Computed values

Compound; Symmetry; Case; Theory; Result; measured
Ba2Sr3Sb3; P6_3/mcm; face: (0 0 1); r2SCAN+rVV10; "Wulff-shape surface energy Σγ_hkl A_hkl/ΣA_hkl 0.62 J/m2; dominant facet family's share of the equilibrium crystal shape (ECS) area 33 %; equilibrium crystal shape (ECS) flatness 1.36; particle elongation (Gibbs–Wulff construction) 1; sphericity Ψ of the equilibrium particle shape 0.96; formation energy of a 5-nanometer particle -1.029 eV atom⁻¹"; -
GeV2MoO10; P-1; -; r2SCAN+U; "relative volume change on filling with lithium -7.0 %; average Li insertion potential vs. Li metal 2.92 V; energy above the convex hull of competing phases when fully loaded with lithium 64 meV per atom; number of Li atoms inserted per formula unit 1; average binding energy of interstitial Li 2.92 eV"; -
Rb4MgF6; R-3c; -; r2SCAN+rVV10; "shear modulus μ 19 GPa; E 48 GPa"; -
HfCo5; F-43m; -; r2SCAN; bulk modulus B 180 GPa; -
TaRe3N6; P6_3/mcm; rich: N; r2SCAN; E_surf for the lowest-energy termination of the most easily formed face in the N-rich limit 1.20 J/m2; -
Mg2Au3TaO6; C2/m; -; r2SCAN; cell volume per atom 12.8 Å³ per atom; -
K8Hg2In5VTe16; I-4m2; -; r2SCAN+rVV10; cell volume per atom 33.5 Å³ per atom; -
GdGaAl22Ge6O48; P1; -; HSE06; calculated band-gap energy 5.20 eV; -
Ru2ZnSn; Fm-3m; -; PBEsol; "D_calc 10.89 g/cc; E_compound − E_competing phases 95 meV per atom; DOS at E_F 1.11 per eV per atom"; -
Cu8Cd7PdAl8S24; Cm; -; r2SCANh; E_f -0.89 eV atom⁻¹; -
tetragonal BiOCl; -; -; r2SCAN+D4; E_f -1.48 eV atom⁻¹; formation enthalpy = -371 kJ/mol (298 K)
Hf4Tl2GaN2; P-6m2; -; r2SCAN; net magnetic moment μ 0.00 Bohr magnetons per atom; -